Compound, Symmetry, Method, Bulk modulus [GPa]
Mg2Cd2TeSe3, C2, r²SCAN, 47
HfRh6Al5, Cmmm, r²SCAN, 208